First-principles data

According to r²SCAN, an O atom (bonded to 1 Ga and 3 Zn; to 1 Ga and 2 Zn without the defect; 2.98 Å from the defect) at interstitial H (charge -1; as a hydroxyl; nearest metals Zn at 2.3 Å, In at 2.6 Å, Zn at 2.9 Å, In at 2.9 Å and Ga at 2.9 Å) in amorphous InGaZnO4 of low density (5.53 g/cm³) (remark: such values missed their lab check; a learned potential made the glass; metals trap two of the electrons, and in HSE06 such forms are almost never as stable as charge +1) has a ¹⁷O quadrupolar coupling constant C_Q of 2.73 MHz and an electric field gradient asymmetry parameter of 0.45.